First-principles data

compound  space group  case  functional  remark  result
amorphous SiO$_2$ film surface with an areal OH density of 4.1/nm²  -  reaction Ru(tmm)(CO)3 → Ru(tmm)(CO)2* + CO (Ru(tmm)(CO)3 = tricarbonyl(trimethylenemethane)ruthenium) at a full inhibitor layer of CF3COOH (bound by CF3COOH + OH* → C2O2F3* + H2O; 3.4 per nm²), less one molecule per cell,, 1.45 nm² supercell  HSE06-D3(BJ)//r2SCAN+rVV10  not checked against measurements; an unconfirmed saddle; one patch of a glass that a learned potential made; the slab has a lower form  transition-state energy (relative to the separated reactants) 1.38 eV; activation barrier (from the adsorbed state) 1.98 eV; shift of the transition-state energy by the inhibitor (inhibited less uninhibited surface, each at its best site) 0.44 eV
clean (0001) face of Al$_2$O$_3$ in the alpha phase  -  Si atom (in C2H7Si; bonded to H and 2 C, and to O of the surface) of reacted SiHMe3 (split into C2H7Si (on Al and O) and CH3 (on Al)), areal coverage of 0.73 per square nanometer  PBEsol ΔSCF on r2SCAN+rVV10 geometries  its lab check passed, but had no case like this; other products may be lower  core-level Si 2p3/2 binding energy (from the vacuum level of the adsorbate-free surface, calibrated to one measured line) 106.75 eV
oxygen interstitial (O_i) in low-density amorphous InGaZnO$_4$, density 5.53 g/cc  -  site relaxing to a peroxide at q = 0, first O: d(O–Ga) = 1.99 Å, d(O–Zn) = 2.10, 2.43 Å, second O: d(O–Zn) = 1.98, 2.01 Å, E$_F$ = E$_{CBM}$, μ_O = ½E(O$_2$)  HSE06  a learned potential made the glass; not checked against measurements, and a related check on crystals missed; one site in one model  formation energy (charge 0) 0.32 eV; formation energy (charge -2) -1.68 eV
elementary step CH$_2$C(O)CHC(C)O* + * → CH$_2$C(O)CHCO* + C* on Ru(10$\bar{1}$1)  -  -  rev-vdW-DF2  -  C-C distance in the transition state (breaking bond) 1.94 Å; magnitude of the transition state's imaginary frequency (rigid slab) 455 cm-1; net Bader charge on the adsorbate in the transition state -1.37 e; zero-point correction to the forward barrier -0.08 eV
bare Pt(111)  -  O atom (in C9H9O3Ru; bonded to C; O-C 1.17 Å; one of 2 alike) of the adsorbed product of the step Ru(dmbd)(CO)3 → C9H9O3Ru* + H* (Ru(dmbd)(CO)3 dissociates at a C-H bond of one of the diene's methyls; dmbd = 2,3-dimethylbutadiene), coverage 0.94 per nm²  r2SCAN ΔSCF on r2SCAN+rVV10 geometries  not checked against measurements; the program warned about the relaxation's electronic state; the product may have lower forms  core-level O 1s binding-energy shift (relative to O bonded to C in gaseous Ru(dmbd)(CO)3, after adding the adsorbate-free surface's work function) -2.25 eV; initial-state part of the O 1s shift (relative to O bonded to C in gaseous Ru(dmbd)(CO)3, after adding the adsorbate-free surface's work function) 0.29 eV; final-state (screening) part of the O 1s shift (relative to O bonded to C in gaseous Ru(dmbd)(CO)3, after adding the adsorbate-free surface's work function) -2.54 eV
cubic TaN (tantalum nitride)  Fm$\bar{3}$m, no. 225  fully relaxed (001)[110] shear deformation  r2SCAN  not checked against measurements; in r2SCAN the structure is unstable, or nearly so, even before it's strained; another distortion may set in much earlier; earlier instabilities weren't tested  engineering shear strain at the peak stress 42 %
monoclinic HfO$_2$  -  point defect $\mathrm{Na_{Hf}}$, M$_{tot}$ = 1 μ_B at q = -2, M$_{tot}$ = 0 μ_B at q = -3  HISS  one charge is never the lowest (negative U); such values missed their lab check  emission width at 0 K (electron capture at charge -2) 0.63 eV
cubic In$_2$O$_3$  -  Ar interstitial migration, path: the lowest for long-range travel, charge 0  HSE06  not checked against measurements  lowest principal value of the saddle's elastic dipole less the ground state's orientation average (positive if it expands the crystal) -10.2 eV; middle principal value of the saddle's elastic dipole less the ground state's orientation average (positive if it expands the crystal) 6.0 eV; highest principal value of the saddle's elastic dipole less the ground state's orientation average (positive if it expands the crystal) 8.9 eV
clean Mo(110)  -  MoCl5 adsorbed on a full inhibitor layer of hexafluoroacetylacetone (enol) (bound by Hhfac → C5HO2F6* + ½ H2; 2.6 per nm²), 1.54 nm² supercell  optB88-vdW//r2SCAN+rVV10  not checked against measurements; the adsorbed precursor has a lower state, perhaps behind a barrier  molecular adsorption energy (negative if bound) -0.62 eV
Si-I  -  $\mathrm{Zn_{Si}}$–$\mathrm{Zn_{Si}}$ pair, charge +1, spin 1/2, about C2h symmetry, nucleus: Si with 4 Si at 2.34 to 2.36 Å, 2.34 Å from the atom with the most spin, mean of 4 alike  HSE06  probably depends on the cell's size; sensitive to the k-mesh; the isotropic part lacks core polarization  principal ²⁹Si hyperfine value (smallest in size) -0.41 MHz; principal ²⁹Si hyperfine value (middle in size) 5.13 MHz; principal ²⁹Si hyperfine value (largest in size) 5.69 MHz
an isolated pair of neutral N and Pd atoms  -  lowest electronic state found, relative to the separate atoms  scalar-relativistic LDA  not checked against measurements  interaction energy (0.45 Å apart) 883.6 eV; interaction energy (0.5 Å apart) 656.2 eV; interaction energy (0.6 Å apart) 359.2 eV; interaction energy (0.7 Å apart) 195.4 eV; interaction energy (0.8 Å apart) 108.0 eV; interaction energy (0.9 Å apart) 60.56 eV
fluorinated anatase TiO2(101), with 10.3 F per nm²  -  reaction TiCl2* + F* + SiCl4(g) → TiCl3* + SiFCl3(g) at a top Ti atom (originally bonded to 4 O and 2 F), 1.16 nm² cell  ωB97M-V//r2SCAN+rVV10  not checked against measurements; a state may be metastable  reaction energy of the ligand's uptake 1.01 eV
substitutional Co at the Al site of the Σ5 (310)[001] symmetric tilt grain boundary in CsCl-type NiAl  -  most compressed Al substitutional site, solute coverage 1/0.78 nm⁻²  r2SCAN  not checked against measurements  segregation energy from a substitutional site in bulk NiAl (negative if bound) 0.09 eV
gaseous ZnF  -  name: zinc monofluoride  PBE0-D3(BJ)//ωB97X-D3(BJ)  not checked against measurements  vertical ionization energy 9.60 eV; adiabatic ionization energy 9.50 eV; vertical electron affinity 1.76 eV; adiabatic electron affinity 1.88 eV; anion vertical detachment energy 2.06 eV